Simulation summary

formula; symmetry; method; net magnetic moment [μB per atom]
TiCo4Ir; F-43m; WC; 1.00